According to PET-OMAD-S+D3(BJ) (machine-learned potential), Hg-site Li (site 2 of 2) in GeHg2Se4 [I-4, tetragonal] (1 in 10) has a substitutional energy of -1.2 eV.

At the vdW-DF2 level, Si-site Ge (5-fold site) in Ir4La2Si3V [P-4m2, tetragonal] (1 in 9) (remark: doubtful: it includes the strain energy of another functional's geometry) shows a substitutional energy of 0.8 eV.

According to rev-vdW-DF2, Mg-site Sn (next to 2 Ag, 1 Au, 5 La and 4 Mg) in AgAuLa2Mg4 [Amm2, orthorhombic] (1 in 16) (remark: doubtful: it includes the strain energy of another functional's geometry) has a substitutional energy of -0.7 eV.

According to PET-OMat-S+D3(BJ) (machine-learned potential), Zn substituting for Ga (site 4 of 5) in In3Ga5Se6S2 [Pm] (1 in 10) has a substitutional energy of 0.4 eV.

According to DFT-LDA, In-site Zn (site 4 of 4) in AgAuIn [P3m1, trigonal] (1 in 16) (remark: doubtful: it includes the strain energy of another functional's geometry) has a substitutional energy of -0.2 eV.

At the PET-OMat-S (machine-learned potential) level, Pt-site Ag in CuPdPt2Sc4 [R-3m, rhombohedral] (1 in 8) shows a substitutional energy of 2.1 eV.

At the r2SCAN meta-GGA level, Ti-site Ta in Ga2TiZr2 [C2/m, monoclinic] (1 in 7) shows a substitutional energy of 0.5 eV.

According to SOGGA11, Sn-site Te in ilmenite O3SnZn (1 in 8) (remark: doubtful: it includes the strain energy of another functional's geometry) has a substitutional energy of 3.1 eV.

According to MS0, Ti substituting for Zr in ZrNi2Al5 [I4/mmm] (1 in 5) (remark: doubtful: it includes the strain energy of another functional's geometry) has a substitutional energy of 0.6 eV.

At the rSCAN level, Rb-site K in AuRbTe [P63/mmc, hexagonal] (1 in 8) (remark: doubtful: it includes the strain energy of another functional's geometry) shows a substitutional energy of 0.0 eV.

According to DFT (PBEsol), Pt-site Cu in Pd6Pt2V [Fmmm, orthorhombic] (1 in 6) has a substitutional energy of 0.0 eV.

At the r2SCAN meta-GGA level, V substituting for Nb in K2NbSnO6 [Fm-3m] (1 in 4) shows a substitutional energy of 2.2 eV.